Simulation summary

* delafossite ScCuO2 (space group R-3m), Hf substitutional on Cu (Hf_Cu), on 1 of 7 sublattice sites: DFT (LDA) (remark: doubtful) net spin magnetisation per cell 0.012 Bohr magnetons, max. atomic spin moment ms 0.004 Bohr magnetons